Simulation summary

Ag5 Pd1 Sn2 (space group P3m1), neutral Sn vacancy (VSn) (next to 3 Ag, 3 Pd and 6 Sn), 32-atom supercell / PBEsol / DOS within ~0.4 eV of EF: 0.359 states/eV per atom
Al2 Au4 La1 Zn1 (space group R3̄m), Ga atom occupying a Zn lattice site (GaZn), sublattice concentration 1/4 / r²SCAN+D3(BJ) / DOS within ~0.4 eV of EF: 0.381 states/eV per atom
D0c Pt₃Al / BLYP / DOS within ~0.4 eV of EF: 0.514 states/eV per atom
Ge1 Si5 Ta3 (space group C2) / r2SCAN / DOS within ~0.4 eV of EF: 0.279 states/eV per atom / modulus of rigidity (Hill average): 148.1 GPa / Young's modulus E in the Hill approximation: 352.9 GPa / excess enthalpy over a mechanical mixture of P6422 TaSi₂ and P6422 TaGe₂: 12.00 meV/atom / Poisson's ratio (Voigt–Reuss–Hill average): 0.191 / isotropic aggregate VP: 6.389 km/s
Hg1 In2 Te2 (space group P1̄) / SG4 / DOS within ~0.4 eV of EF: 0.363 states/eV per atom
C6 Ta3 Ti1 V2 (space group P3m1) / HSE06 / DOS within ~0.4 eV of EF: 0.313 states/eV per atom
Cu2RhSe4 (space group P2/m) / r²SCAN+SOC / DOS within ~0.4 eV of EF: 0.415 states/eV per atom
Rh3 W1 (space group P6₃/mmc), Co atom occupying a Rh lattice site (CoRh), sublattice concentration 1/18 / HSE06 / DOS within ~0.4 eV of EF: 0.399 states/eV per atom / spin polarization around the Fermi energy: -5.80 %
Ga2 Ir1 Zr1 (space group Cmcm) / PBEsol / DOS within ~0.4 eV of EF: 0.478 states/eV per atom
C1 Zr2 (space group P3̄m1) / rev-vdW-DF2 / DOS within ~0.4 eV of EF: 0.848 states/eV per atom
Ag1 Cu4 U1 (space group F4̄3m) / LDA (remark: not the ground state; doubtful: the run may have ended in a false, metastable or unconverged electronic or spin state) / DOS within ~0.4 eV of EF: 2.539 states/eV per atom / maximum site-projected spin moment: 0.000 μB
β-WP₂, Sb atom occupying a W lattice site (SbW), sublattice concentration 1/12 / HSE12 / DOS within ~0.4 eV of EF: 0.157 states/eV per atom
Co5 Ni5 Rh1 (space group P1) / HSE06 / DOS within ~0.4 eV of EF: 0.294 states/eV per atom / spin polarization around the Fermi energy: -29.92 % / maximum site-projected spin moment: 2.166 μB
Ba2 Ir3 Rh1 Sn4 (space group P4̄m2), neutral Sn vacancy (VSn) (site 3 of 3), 30-atom supercell / LDA / DOS within ~0.4 eV of EF: 0.581 states/eV per atom
BaLaO (space group P4/nmm), S substituting for O, 1 in 8 / HSE06 / DOS within ~0.4 eV of EF: 0.935 states/eV per atom
Al2 Ni3 Zn1 (space group P4/mmm) / HSE06 / DOS within ~0.4 eV of EF: 0.347 states/eV per atom
ordered Mo₂As₂.₅P₀.₅ (space group Cm) / PBEsol / DOS within ~0.4 eV of EF: 0.284 states/eV per atom / excess enthalpy over a mechanical mixture of P6̄m2 Mo₂P₃ and P6̄m2 Mo₂As₃: 21.23 meV/atom
famatinite-type Cu₃AsSe₄, Cr atom occupying an As lattice site (CrAs), sublattice concentration 1/4 / r²SCAN+rVV10 / DOS within ~0.4 eV of EF: 0.421 states/eV per atom / spin polarization around the Fermi energy: 6.19 % / cell spin magnetic moment: 2.043 μB / maximum site-projected spin moment: 2.723 μB
Co1 Ni1 Ti1 Zn1 (space group F4̄3m), neutral Zn antisite on the Ti site (ZnTi), 32-atom supercell / r2SCAN / DOS within ~0.4 eV of EF: 0.696 states/eV per atom
Mo7 Nb1 (space group P4/mmm), vanadium atom occupying a Mo lattice site (site 1 of 4), sublattice concentration 1/28 / r2SCAN / DOS within ~0.4 eV of EF: 0.489 states/eV per atom
Ba6 N1 Pd1 (space group C2/m), neutral Ba vacancy (VBa) (14-fold site), 32-atom supercell / SG4 / DOS within ~0.4 eV of EF: 1.043 states/eV per atom
Heusler ScPd₂Al (space group Fm3̄m), Ga atom occupying an Al lattice site (GaAl), sublattice concentration 1/8 / r²SCAN+SOC / DOS within ~0.4 eV of EF: 0.478 states/eV per atom
ordered Hf₀.₅Zr₀.₅N (space group P6̄m2), Ta atom occupying a Hf lattice site (TaHf), 25% Ta substitution / LDA / DOS within ~0.4 eV of EF: 0.281 states/eV per atom
Pd5AuAg2 (space group Pbam), neutral Au-on-Pd antisite (site 1 of 3), 32-atom cell / HSE06 / DOS within ~0.4 eV of EF: 0.567 states/eV per atom